Task: estimate the HSE06 result for a (110)-oriented surface of Ti₂Pd₂GaBi (I-42d, No. 122) (d_slab = 8.6 Å).
Answer: valence band maximum below the vacuum level 4.21 eV

Q: What does r2SCAN give for Ti8C5 (R-3m)?
A: The density of states within about 0.4 eV of the Fermi energy is 0.471 states/eV per atom.

Task: estimate the PET-OMat-S (machine-learned potential) result for a neutral S-site vacancy (site 3 of 3) in Zn₆S₅Se (C2, No. 5) (36 atoms per supercell, pure elements as reference).
Answer: formation energy E_f 3.49 eV

Task: estimate the LDA result for F substituting for Cl in a sheet of CdClI (1 in 12) (remark: doubtful).
Answer: valence band maximum below the vacuum level 6.23 eV

Q: What does HSE06 give for As substituting for Se (next to 1 La, 3 Na and 2 Y) in Na2LaYSe4 (P2/m) (1 in 16)?
A: The computed largest gap near EF is 1.304 eV, the computed gap between the highest occupied and lowest unoccupied levels is 0.900 eV, the cell spin magnetic moment is 1 μ_B and the largest local magnetic moment (spin contribution) is 0.546 μ_B.

Q: What does rev-vdW-DF2 give for WTaMoRu₅ (Cm, No. 8) (remark: doubtful: it includes the strain energy of another functional's geometry)?
A: The energy relative to the composition-weighted average of WMo₂Ru₅ and WTa₂Ru₅ in their Fmm2 forms is -1.425 meV per atom.

Task: estimate the r2SCAN result for a (11-20)-oriented surface of MoRhCo₂ (P3m1, No. 156) (d_slab = 4.0 Å).
Answer: mean distance to the closest neighbouring atom 2.417 Å, z_max − z_min of the slab's atomic positions 2.647 Å and minimum nearest-neighbour distance 2.278 Å

Q: What does PBEsol give for the (001) surface of Rh5In6 (Immm) (20.3 Å film)?
A: The density of states within about 0.2 eV of the Fermi energy is 0.455 states/eV per atom.

Task: estimate the r2SCAN result for Ag substituting for Sr (8-fold site) in Sr3Sn2O7 (Cmcm) (1 in 6).
Answer: unit-cell edge length a 20.42 Å, b lattice parameter 5.779 Å, cell parameter along the c axis 5.707 Å, mean dopant–neighbour distance over the 8 closest atoms 2.691 Å and relative change in mean atomic volume -1.186 %

Task: estimate the PBEsol result for CsAgCdTe₂ (I-4m2, No. 119).
Answer: lowest zone-centre optic mode frequency (negative when imaginary) 25.86 cm-1

Task: estimate the r2SCAN+D3(BJ) result for a (001)-oriented surface of TiVGe (I4/mmm, No. 139) (d_slab = 13.8 Å).
Answer: density of states within about 0.2 eV of the Fermi energy 0.714 states/eV per atom

Task: estimate the r2SCAN result for MgAg₈Sn₂ (P-1, No. 2).
Answer: density of states within about 0.4 eV of the Fermi energy 0.272 states/eV per atom